| formula | case | functional | shortest Ru-O bond length to the leaving ligand in the reactant [Å] | d_max(Ru-O) to the leaving ligand in the reactant [Å] | cumulative Wiberg-Mayer bond order of the leaving ligand to the remaining fragment | net Bader charge on the leaving group in the reactant [e] | electronic dissociation energy with fragments kept at their geometries in the reactant [kJ/mol] |
|---|---|---|---|---|---|---|---|
| the gas-phase reaction Ru(acac)2(CO)2 → Ru(acac)(CO)2 + acac | acac: acetylacetonato | PBE0-D3(BJ) | 2.045 | 2.058 | 0.73 | -0.59 | 468 |
| gas-phase reaction Ru(thd)2(CO)2 → Ru(thd)(CO)2 + thd | thd: 2,2,6,6-tetramethyl-3,5-heptanedionato | PBE0-D3(BJ) | 2.039 | 2.049 | 0.73 | -0.59 | 477 |